Calculated properties

Task: estimate the r²SCAN+SOC result for Hf2AlB6 (space group P6/mmm).
Answer: density of states N(E) averaged over approximately E_F ± 0.2 eV 0.135 states/eV per atom